We ran optB88-vdW on 1T-TaS2 and found that its C13 is 16.44 GPa, its C33 is 57.10 GPa, its C44 is 18.74 GPa and its VRH Poisson's ratio is 0.221. We ran GGA-PBE on ordered AlP0.5As0.5 (space group R3m, No. 160) and found that its C13 is 37.33 GPa, its C33 is 149.3 GPa and its C44 is 38.26 GPa. When LuGa2AlO6 (space group R3, No. 146) is calculated with GGA-PBEsol, the C13 is 107.2 GPa, the C33 is 271.7 GPa, the C44 is 77.53 GPa, the VRH Poisson's ratio is 0.306, the longitudinal acoustic velocity (polycrystalline average) is 6.511 km s⁻¹ and the S-wave velocity of the polycrystalline material is 3.442 km s⁻¹. When MoB2 (space group P6/mmm, No. 191) (on the lattice of VB2) is calculated with GGA-PBEsol, the C13 is 401.9 GPa, the C33 is 720.9 GPa, the C44 is 276.8 GPa, the VRH Poisson's ratio is 0.297, the longitudinal acoustic velocity (polycrystalline average) is 9.865 km s⁻¹ and the S-wave velocity of the polycrystalline material is 5.305 km s⁻¹. We ran GGA-PBE on Pb3MgSe4 (space group R-3m) and found that its C13 is 37.16 GPa, its C33 is 78.66 GPa, its C44 is 35.52 GPa, its VRH Poisson's ratio is 0.281, its longitudinal acoustic velocity (polycrystalline average) is 3.414 km s⁻¹ and its S-wave velocity of the polycrystalline material is 1.883 km s⁻¹. We ran GGA-PBE on PbCuO2 (space group P4/mmm) and found that its C13 is 62.04 GPa, its C33 is 131.3 GPa, its C44 is 36.37 GPa, its VRH Poisson's ratio is 0.308, its longitudinal acoustic velocity (polycrystalline average) is 4.421 km s⁻¹ and its S-wave velocity of the polycrystalline material is 2.329 km s⁻¹. We ran GGA-PBEsol on ordered Cs0.75Rb0.25Cl0.25I0.75 (space group R-3m, No. 166) and found that its C13 is 9.18 GPa, its C33 is 22.44 GPa and its C44 is 9.49 GPa. We ran GFN1-xTB (tight binding) on ordered Sn0.5Ge0.5C7 (space group P-4m2, No. 115) and found that its C13 is 249.0 GPa, its C33 is 613.7 GPa and its C44 is 264.5 GPa. We ran GGA-PBEsol on YInGa2O6 (space group P-3m1, No. 164) and found that its C13 is 142.1 GPa, its C33 is 259.8 GPa, its C44 is 98.49 GPa, its VRH Poisson's ratio is 0.318, its longitudinal acoustic velocity (polycrystalline average) is 6.759 km s⁻¹ and its S-wave velocity of the polycrystalline material is 3.489 km s⁻¹. We ran GFN1-xTB (tight binding) on WS2 (space group P63/mmc) and found that its C13 is 15.20 GPa, its C33 is 81.91 GPa, its C44 is 12.41 GPa and its VRH Poisson's ratio is 0.256. We ran GGA-PBE on NaCaLaI6 (space group P312) and found that its C13 is 12.77 GPa, its C33 is 23.49 GPa and its C44 is 9.40 GPa. When Al3Sb2Bi (space group I-4m2, No. 119) is calculated with optB88-vdW, the C13 is 33.59 GPa, the C33 is 69.42 GPa and the C44 is 34.07 GPa.